DFT results

Task: estimate the r²SCAN result for BaAg7Al5 [Imm2].
Answer: bulk modulus 81 GPa

Task: estimate the r²SCAN result for MgCo$_2$Sn$_4$ [R$\bar{3}$m].
Answer: bulk modulus 83 GPa